First-principles data

According to r²SCAN+rVV10, HBr adsorbed on bare RuO2(110) (coverage 0.85 per nm², reacted: split into Br (on Ru) and H (on O), 1 Br-H bond opened) (remark: the slab's magnetism is unchecked; the slab's magnetism is probably much exaggerated) has a net Bader charge on the adsorbate's original atoms of 0.16 e, a work function change on adsorption of 0.30 eV and a magnitude of the adsorbate's Hirshfeld spin moment of 0.07 μB.

According to r²SCAN+rVV10, clean AlN(101̄0) with adsorbed F₂ (coverage 1.08 per nm², reacted: split into 2 × F (on Al), 1 F-F bond opened) has a net Bader charge on the adsorbate's original atoms of -1.84 e and a vacuum level shift on adsorption of 0.78 eV.